PBE+D3(BJ) predicts that HfZrVSe6 [P3m1] has a lattice constant a of 4.180 angstrom, a c-axis length of 13.21 angstrom, a density of 6.603 g/cc, a ⟨d_NN⟩ of 2.684 angstrom and a mean interlayer d-spacing of 13.21 angstrom. PBE gives a (010) film of CaSb2 (about 9 Å thick) a lattice constant a of 4.672 angstrom, a unit-cell edge length b of 8.857 angstrom, a ⟨d_NN⟩ of 3.011 angstrom and an out-of-plane distance between the outermost atoms of 6.639 angstrom. r2SCAN predicts that a mercury dopant on a gold site (HgAu) in AuPS4 [I-4] (1 in 4) (remark: doubtful) has a lattice constant a of 6.424 angstrom and a c-axis length of 6.900 angstrom. PBEsol predicts that YSc2GaN4 [I4/mmm] has a lattice constant a of 4.601 angstrom, a c-axis length of 8.824 angstrom, a density of 5.414 g/cc, a ⟨d_NN⟩ of 2.173 angstrom and a Ga–neighbour distance averaged over the 6 closest atoms of 2.229 angstrom.